Task: estimate the HSEsol result for Li2Zn2AsP [P-4m2] (remark: doubtful: it includes the strain energy of another functional's geometry).
Answer: mixing energy relative to LiZnP and LiZnAs in the F-43m structure 3.499 meV per atom